Calculated properties

The etch step XeF2(g) → 2 F (each on 1 Ta) + Xe (on 1 Ta) (XeF2 breaking its Xe-F bond) on bare TaC(100) surface (1.29 nm^2 surface supercell) was studied in r2SCAN+rVV10 (remark: not checked against measurements), where its ΔE_rxn (separated reactants → product) equals -8.07 eV.
the reaction Ru(acac)3* + H* → Ru(acac)2* + Hacac* on Al/Ru-terminated RuAl(110) (Hacac: acetylacetone (enol), acac: acetylacetonate) was studied in RPBE//rev-vdW-DF2 (remark: this method puts whole depositions too far uphill), where its ΔE_rxn (species adsorbed separately) equals 0.16 eV.
The reaction SiH4 → SiH3* + H* (dissociative adsorption) on uncovered Pd(111) surface (periodic surface cell, 1.05 nm²) was studied in RPBE//r2SCAN+rVV10 (remark: not checked against measurements; its electronic state is in doubt), where its reaction energy ΔE, separated reactants → product equals -1.33 eV and its product energy referenced to the separated reactants, at the energetically preferred site found equals -1.42 eV.
The reaction Br* + H* → HBr(g) (recombinative desorption) at an adatom and the nearest rest atom (Ge-Br and Ge-H) on otherwise clean Si(111)-2×2 with adatoms (slab area 1.54 nm² per cell) was studied in RPBE//r2SCAN+rVV10 (remark: not checked against measurements), where its ΔE_rxn (to separated products) equals 1.37 eV.
Within rev-vdW-DF2, the surface reaction NH3* + F* → NH2* + HF* on an Si/Ti-terminated C54-TiSi2(131) slab in the a < b < c axis setting (remark: not checked against measurements) is found to have a ΔE_rxn (species adsorbed separately) of 1.53 eV.
Within optB88-vdW//rev-vdW-DF2, the decomposition of SiClCH3* into SiCH3* and Cl* over Ni/Si-terminated NiSi(010) (lattice constants ordered b < a < c) (remark: not checked against measurements) is found to have a ΔE_rxn (species adsorbed separately) of -0.21 eV.
Within r2SCAN+rVV10, the reaction SiH2Cl* → SiH2* + Cl* (decomposition of an adsorbed fragment; the group's Cl moves to a surface Si atom that is three or more bonds from its site, and its Si atom bonds to a surface Si atom that is two bonds from its site) at the two atoms of one dimer (Si-SiH2Cl and Si-Cl) on otherwise bare Si(001)-2×1 with one C atom in the nearest like top site that isn't bonded to the site (periodic surface cell, 2.36 nm²) (remark: not checked against measurements; a state with two lone dangling bonds may have a lower, spin-polarized form; the reference surface relaxed to a lower form) is found to have an energy change of the reaction of -0.54 eV.
Within optB88-vdW//rev-vdW-DF2, the CH3CCHCCH2* fragmentation step giving CH2CCHC* + CH3* on a CoSi2(110) slab with an Co/Si mixed termination (remark: not checked against measurements) is found to have a ΔE_rxn (species adsorbed separately) of 0.84 eV.
the AlClI–Cl bond-breaking step AlCl2I* → AlClI* + Cl* on Al-terminated D023-ZrAl3(110) was studied in RPBE//rev-vdW-DF2 (remark: this method puts whole depositions too far uphill), where its ΔE_rxn (species adsorbed separately) equals -0.16 eV.
The reaction CH3* + H* → CH4(g) (recombinative desorption) at two neighbouring top atoms (C-CH3 and C-H) on otherwise H-covered diamond(111) surface (slab area 0.88 nm² per cell) was studied in r2SCAN+rVV10 (remark: not checked against measurements; a structure isn't fully relaxed), where its ΔEr to the adsorbed state, before desorption equals 3.00 eV and its E_des of the gas-phase product equals 0.14 eV.
Within RPBE//rev-vdW-DF2, the reaction C2* → 2 C* on Al/Co-terminated CoAl(110) precovered with 3.3 I per nm² (cell cross-section 0.91 nm^2) (remark: not checked against measurements) is found to have a ΔE_rxn (species adsorbed separately) of 0.08 eV.
Within r2SCAN+rVV10//rev-vdW-DF2, Si2H6* → SiH3SiH2* + H* on Ni-precovered, Si-terminated NiSi2(111) (15.6 Ni/nm²) (cell cross-section 1.15 nm^2) (remark: not checked against measurements; the surface itself rearranges; an adsorbate has partly split) is found to have a ΔE_rxn (species adsorbed separately) of 0.31 eV.
Within optB88-vdW//rev-vdW-DF2, SiH2Cl2* → SiHCl2* + H* on Br-precovered, Si-terminated Mo3Si(110) (7.4 Br/nm²) (cell cross-section 1.35 nm^2) (remark: not checked against measurements; an adsorbed state may be short-lived) is found to have a ΔE_rxn (species adsorbed separately) of 1.09 eV.
The reaction Ge-Se + HF → Ge-F + H-Se of one molecule with one Ge-Se bond in amorphous GeSe network (for cleavage of one representative 2.4 Å bond between the attacked Ge, bound to 2 Se and 2 Ge, and the leaving Se, bridging 2 Ge at 96°) was studied in PBE0-D3(BJ) on r2SCAN+rVV10 geometries (remark: the same calculation in r2SCAN+rVV10 missed its lab check on reaction energies; a learned potential made the glass; the attacked bond doesn't fully break), where its product-state energy with the free molecule plus empty glass as the zero of energy (negative = more stable) equals 0.86 eV.
the reaction BH3* → BH2* + H* on Ir(211) precovered with 3.7 B per nm² (1.09 nm² cell) was studied in rev-vdW-DF2 (remark: not checked against measurements; a bond is so stretched that an adsorbate may be little more than its pieces; an adsorbed state may be short-lived), where its ΔE_rxn (species adsorbed separately) equals 0.19 eV.
the reaction AlH(dmap)* → Al(dmap)* + H* on Al-terminated Ni2Al3(10-11) (dmap: 1-dimethylamino-2-propoxide) was studied in optB88-vdW//rev-vdW-DF2 (remark: this method puts whole depositions too far uphill), where its ΔE_rxn (species adsorbed separately) equals -0.02 eV.
Within rev-vdW-DF2, the reaction CCCC* → 2 C2* on Sc/Si-terminated ScSi(010) (axes c < a < b) (remark: not checked against measurements) is found to have a ΔE_rxn (species adsorbed separately) of -0.38 eV.
Within optB88-vdW//rev-vdW-DF2, dissociation of adsorbed CH3C(CH3)N into CH3C(CH2)N* and H* on Al-terminated NiAl(100) (remark: not checked against measurements) is found to have a ΔE_rxn (species adsorbed separately) of -0.49 eV.
Within optB88-vdW//rev-vdW-DF2, the reaction Si2H6* + Br* → SiH3SiH2* + HBr* on Si-terminated NbSi2(10-12) precovered with 6.5 Br per nm² (1.53 nm² cell) (remark: not checked against measurements; the surface itself rearranges; an adsorbed state may be short-lived; the layer rearranges into a higher form than its reference, and a lower one may exist) is found to have a ΔE_rxn (species adsorbed separately) of 0.49 eV.
the reaction MoCp2* → Mo(cyclo[CCHCHCHCH])(Cp)* + H* on Mo(111) was studied in r2SCAN+rVV10//rev-vdW-DF2 (remark: this method puts whole depositions too far uphill; an adsorbate's ring lies on the surface, and has nearly left its metal), where its ΔE_rxn (species adsorbed separately) equals -0.42 eV.
Within RPBE//rev-vdW-DF2, the elementary step *SiBr2Cl → *SiBr2 + *Cl on tetragonal-phase MoSi2(110) with mixed Mo/Si termination (remark: not checked against measurements) is found to have a ΔE_rxn (species adsorbed separately) of -0.18 eV.
the reaction CHCHCHC* → CHCHC* + CH* on Al/Cu-terminated θ-CuAl2(101) was studied in RPBE//rev-vdW-DF2 (remark: not checked against measurements), where its ΔE_rxn (species adsorbed separately) equals 0.39 eV.
the elementary step CHNH* + * → CNH* + H* on Pt(111) was studied in RPBE//rev-vdW-DF2 (remark: not checked against measurements), where its ΔE_rxn (species adsorbed separately) equals 0.00 eV.
Within rev-vdW-DF2//r2SCAN+rVV10, the reaction O-H* + (O)2SiCl2* → (O)3SiCl* + HCl (later ligand exchange; following O-H* + SiCl4 → O-SiCl3* + HCl and then O-H* + O-SiCl3* → (O)2SiCl2* + HCl; the grafted Si is bonded to three O of the surface) on hydroxylated monoclinic HfO2(001), with 7.6 bridging OH per nm² (slab area 1.06 nm² per cell) (remark: not checked against measurements) is found to have a ΔE_rxn (to separated products) of 1.86 eV and a reaction energy to the separated products, at the best site found of 1.49 eV.